Simulation summary

At the LDA level, the (11-20) surface of LiLuTe2 (R-3m) (10.5 Å film) shows an EA of 4.02 eV.

At the HISS level, tetragonal VLaO4 (100) (P4/nbm) (film thickness 8.6 Å) shows a computed lowest direct band-gap energy E_dir of 5.217 eV.

According to MACE-MPA-0 (machine-learned potential), triclinic Cd2As2O7 (P-1) has an E_form of -1.40 eV per atom.

At the HSE06 level, Co3Al2Si (P4/mmm) (remark: doubtful: it includes the strain energy of another functional's geometry) shows an E_form of -0.49 eV per atom.